At the r2SCAN+SOC level, Hf5IrGa2 (I4/mmm) shows a density of states within about 0.2 eV of the Fermi level of 0.672 states/eV per atom.